First-principles data

V_Si near the 4H-SiC/SiO2 interface, SiO2 on both polar faces, 3.2 Å deep in 4H-SiC, interface 1, Si-face (0001) 4H-SiC/SiO2; DFT (r2SCAN) (remark: one site in one model; one charge is only metastable; the same calculation in HSE06 missed its lab check); Et − Ev (-3/-4), 4H-SiC 2.89 eV